Computed values

Calculations on interstitial germanium in Pd2Si (dipalladium silicide) [P-62m, no. 189] with PBEsol on r2SCAN geometries (remark: not checked against measurements) yield a solution energy of Ge relative to bulk Ge of 0.29 eV.
With DFT (PBEsol), we obtain for Co (cobalt metal) [P6_3/mmc, no. 194] (in tension along [0001], other stresses relaxed) (remark: past the first instability in PBEsol) a lateral strain normal to both the tensile axis and [2-1-10] at 12.5% elongation of -1.9 %, a lateral strain normal to both the tensile axis and [2-1-10] at 15% elongation of -2.2 %, a lateral strain normal to both the tensile axis and [2-1-10] at 17.5% elongation of -2.4 %, a lateral strain normal to both the tensile axis and [2-1-10] at 20% elongation of -2.7 %, a lateral strain normal to both the tensile axis and [2-1-10] at 22.5% elongation of -2.9 % and a lateral strain normal to both the tensile axis and [2-1-10] at 25% elongation of -3.1 %.
With PBE0-D3(BJ)//ωB97X-D3(BJ), we obtain for the reactant complex of the gas-phase insertion Ni(tmeda)Cl2 + SiF2 → Ni(SiClF2)(tmeda)Cl (triplet; tmeda: tetramethylethylenediamine) (remark: not checked against measurements) a relative enthalpy at 298 K (vs. separated reactants) of -101.6 kJ mol⁻¹.
With rev-vdW-DF2, we obtain for an ordered monolayer of the sulfonic acid C6H6O3S (R-SO3H → RSO3* + H*, R = phenyl, H* on a surface anion) on bare tetragonal SrTiO3(001), SrO-ended (3.3 molecules per nm², 1 per cell) (remark: not checked against measurements) an energy of reaction per attached molecule starting from the unfunctionalised substrate and the gas (negative if downhill) of -3.08 eV and an area-normalized reaction energy with respect to the uncoated substrate and the vapor (negative values favorable) of -10.2 eV/nm².
With CCSD(T)//ωB97X-D3(BJ), we obtain for the bimolecular gas-phase abstraction step CH3 + RuCl2(CO)3 → CH3Cl + RuCl(CO)3 (remark: the same calculation in ωB97M-V missed its lab check on transition metals' reaction enthalpies) a ΔH_r(T = 298 K) of -52.3 kJ mol⁻¹.
Calculations on Sr on Zr's site in monoclinic ZrO2 [P21/c] (net spin 0 μB at charge 0 and 1 μB at charge -1, in a metastable form at charge -1) with HSE06 hybrid DFT (remark: one charge is never the lowest (negative U); from an extrapolated curve; such values missed their lab check) yield an E_rel (q = 0, from the q = -1 geometry) of 2.89 eV.
With DFT (PBEsol), we obtain for interphase-boundary diffusion of Ru along coincidence-matched Mo(110)/Ti-terminated TiN(111) (matched at 14:13 surface cells, rotated by 0.8°, TiN strained by 0.2% and -2.7%) (remark: the same calculation in r2SCAN missed its lab check; an idealized interface) an Arrhenius activation energy for diffusion along [-111], including any point-defect formation term of 3.88 eV and an Arrhenius activation energy for diffusion along [1-12], including any point-defect formation term of 3.88 eV.
With rev-vdW-DF2, we obtain for an individual N atom on an uncovered NiAl(110) substrate (remark: not checked against measurements) an adatom adsorption energy E_ads (gas-phase atom as zero, negative if bound) of -5.536 eV.
Calculations on the reactant-side complex (gas-phase addition, MoO2Cl2 + HCOOH → MoO(HCOO)(OH)Cl2) (singlet) with PBE0-D3(BJ)//ωB97X-D3(BJ) (remark: not checked against measurements) yield a relative enthalpy at 298 K (vs. separated reactants) of -45.2 kJ mol⁻¹.
Calculations on an O atom (bonded to 3 In and 1 Ga; 3.48 Å from the defect) at interstitial H (charge -1; as a hydroxyl; nearest metals Ga at 2.3 Å, Ga at 2.4 Å, In at 2.6 Å, In at 2.8 Å and Ga at 3.0 Å) in amorphous indium-gallium oxide (2:1 In:Ga) with r2SCAN meta-GGA (remark: such values missed their lab check; a learned potential made the glass; it may ionize in a larger cell; metals trap two of the electrons, and in HSE06 such forms are almost never as stable as charge +1; includes a lasting rearrangement of the glass) yield a ¹⁷O quadrupole coupling constant (C_Q) of -3.14 MHz and an asymmetry parameter η of the electric field gradient tensor of 0.43.
Calculations on N replacing O near the interface of an amorphous HfO2 layer on amorphous SiO2 (1.3 Å into the amorphous HfO2 from interface 1, at a site bonded to 3 Hf) with HISS (remark: one site in one model; shallow levels aren't counted; includes a wider rearrangement of the stack; a more oxidized form may be more stable) yield a lowest-formation-energy charge state with the Fermi level at the valence band edge of amorphous HfO2 of 5 e and a stable charge q with the Fermi energy at the amorphous HfO2 conduction-band edge of -1 e.
Calculations on an O atom (bonded to 1 Ga and 2 Zn; 2.96 Å from the defect) at interstitial H (charge -1; as a hydroxyl; nearest metals Zn at 2.2 Å, Zn at 2.4 Å, Zn at 2.5 Å, In at 3.0 Å and In at 3.1 Å) in a-InGaZnO (In:Ga:Zn = 3:2:1) with r2SCAN meta-GGA (remark: not checked against measurements; a learned potential made the glass; the structure isn't a minimum in HSE06; it may ionize in a larger cell; metals trap two of the electrons, and in HSE06 such forms are almost never as stable as charge +1; without the cell's charged background, about 0.2 eV higher per unit of positive charge; with the core hole its sign may differ) yield an initial-state O 1s core-level binding energy shift relative to the O average in the defect-free film of -0.17 eV and an initial-state O 1s core-level binding energy shift relative to the same atom in the defect-free structure of 0.06 eV.
Calculations on an O atom (bonded to 3 In; 2.85 Å from the defect) at an O vacancy with one H 2.5 Å away (charge -1; as H on metal; the missing O was bonded to 2 In, 1 Ga and 1 Zn; the metals nearest to the vacant site are In at 1.6 Å, Ga at 1.7 Å, Zn at 2.3 Å, In at 2.6 Å and In at 3.5 Å) in a-InGaZnO (In:Ga:Zn = 2:3:1) with LAK on r2SCAN geometries (remark: such values missed their lab check; a learned potential made the glass; metals trap two of the electrons, and in HSE06 such forms are almost never as stable as charge +1; the sign means little, as η is near 1) yield a ¹⁷O quadrupole coupling constant (C_Q) of -4.19 MHz.
With HSE06 ΔSCF on r2SCAN+rVV10 geometries, we obtain for a Si atom (in ClH2Si; bonded to 2 H and Cl, and to Ge of the surface) of reacted SiH2Cl2 (split into ClH2Si (on Ge) and Cl (on Si)) on clean, dimerized Si0.5Ge0.5(100) with p(2x2) dimer buckling (coverage 0.82 per nm²) (remark: not checked against measurements; one random arrangement of the alloy; other products may be lower) a binding-energy shift ΔE_B of the Si 2p3/2 level from that of Si bound to 2 H and 2 Cl in gaseous SiH2Cl2 of -2.92 eV.
Calculations on an additional Y atom in carbon-doped oxide (SiCOH) with one methyl per Si atom (charge 0, mean over cells' lowest sites) with DD-PBE0 on r2SCAN geometries (remark: not checked against measurements; the glass is a bond-switching model) yield a solution energy (atomic Y reference) of -2.66 eV.
With RPBE on r2SCAN+rVV10 geometries, we obtain for a shorted capacitor of polar (Pca21) Hf0.5Zr0.5O2 (001) between RuAl(110) electrodes (8 cation planes thick, ordered alloy, CsCl-type RuAl strained to fit the film, abrupt single-domain model, polarization counted from cubic fluorite, with 1/2 N added for each outermost cation at its top interface, polarized toward the top interface) (remark: not checked against measurements) a through-thickness electric field in the film (positive along P, negative against it) of -1.0 MV/cm.
Calculations on random substitution of calcium by silicon in CaSi (calcium monosilicide) [Cmcm, no. 63] (6.2 per 100 lattice sites, or 12% of the Ca sites) with DFT (PBEsol) (remark: many defects may have changed form on relaxing) yield a crystallographic density D_x of 2.44 g/cm^3 and a volume change relative to the perfect crystal with the same number of lattice sites (uncertainty at least 0.5 percentage points) of -1.7 %.
With r2SCAN+rVV10, we obtain for HfO2 (Pca2₁) doped with Ce at 12.5% of the cation sublattice ((001) film at 0% biaxial strain, one quasi-random Hf28Ce4O64 cell, uniform polarization reversal through the tetragonal structure) (remark: not checked against measurements) a ferroelectric switching barrier of 62.7 meV per formula unit, an energy of the switched state referenced to the as-built state, dopants staying on the same sites of 3.6 meV per formula unit and a half of the polarisation reversal 2P_s along the c-axis of 48.8 μC/cm².
With r2SCAN+rVV10, we obtain for the reaction HF(g) → HF(surface, split or whole) on HF-covered Si(111)-(2×2) adatom–rest-atom reconstruction (3.9 HF per nm², starting from the bare surface) (1.53 nm² cell) (remark: this method missed its lab check on metals; a rebuilt layer, which a real surface needn't reach) an average ΔE of reaction over the coverage range from zero to the present coverage of -2.88 eV and an avg. reaction energy, initial coverage 2.0 nm⁻², final coverage as stated of -2.55 eV.
With TASK on r2SCAN+rVV10 geometries, we obtain for a polar Pca2_1 HfO2(001) slab between the (110) faces of two tungsten electrodes shorted together (8 cation planes thick, bcc W strained to fit the film, abrupt single-domain model, polarization counted from cubic fluorite, with 1/2 H added for each outermost cation at its top interface, polarized toward the top interface) (remark: the same calculation in HSE06 missed its lab check) an E_C − E_F at the interface that the polarisation points away from of 2.33 eV, an electron Schottky barrier height with polarization pointing toward the interface of 2.69 eV, a hole barrier Φ_h at the interface with negative bound polarization charge of 3.52 eV and a Φ_p (P pointing toward the interface) of 3.17 eV.
With HSE06 ΔSCF, we obtain for a Ga atom (bonded to 3 N at 1.93 to 1.94 Å; 2.0 Å from the defect's centre; 4.2 Å into the GaN from the interface at the N face (000-1) of GaN) at an N vacancy (charge +1; 3.6 Å into the GaN from the interface at the N face (000-1) of GaN) in a stack of pseudomorphic Al0.25Ga0.75N on GaN(0001) (remark: atoms' shifts narrowly missed their lab check; one small model of the interface; the alloy is an ordered stand-in) a Ga 2p core-level shift relative to the same atom in the defect-free structure of 0.61 eV.
Calculations on a Zn atom (bonded to 4 O; 3.86 Å from the defect) at an O vacancy holding one H (charge +1; as H on metal; the missing O was bonded to 4 Zn; nearest metals Zn at 1.9 Å, Zn at 2.0 Å, Zn at 2.1 Å, Zn at 2.1 Å and Zn at 3.5 Å) in amorphous In-Zn oxide (In:Zn = 1:5) with LAK on r2SCAN geometries (remark: such values missed their lab check; a learned potential made the glass) yield a ⁶⁷Zn NQCC (C_Q) of 14.9 MHz.
With optB88-vdW//rev-vdW-DF2, we obtain for CH3 adsorbed on the η2-phase CuAl (001) surface, Al/Cu-terminated, in the b < c < a cell setting (1.23 nm² cell) (remark: not checked against measurements; the surface itself rearranges; at best metastable in rev-vdW-DF2; may be far too high, as forms that rebuild the surface were set aside) an E_ads per adsorbate at 10.6 nm⁻² (average, negative = bound) of -1.79 eV.
Calculations on one CH4 molecule in a-SiCN:H with 21 at.% H (modeled as Si46N32C26H28) (at one cell's bottleneck, in a ring of 9 Si, 4 C and 5 N atoms, centred 1.18 Å from the nearest atom of the undisturbed glass, closest contact H to H 1.65 Å) with transition-state theory on r2SCAN+rVV10 (remark: not checked against measurements; the glass is a bond-switching model; for the intact gas, which may also react with the glass; uncertain by an order of magnitude or more; a real film may be far more permeable) yield a base-10 logarithm of the gas permeability of that cell in mol/(m·s·Pa) at 25 °C in the dilute limit of -67.1, a base-10 logarithm of the gas permeability of that cell in mol/(m·s·Pa) at 200 °C in the dilute limit of -48.1 and a base-10 logarithm of the gas permeability of that cell in mol/(m·s·Pa) at 400 °C in the dilute limit of -38.5.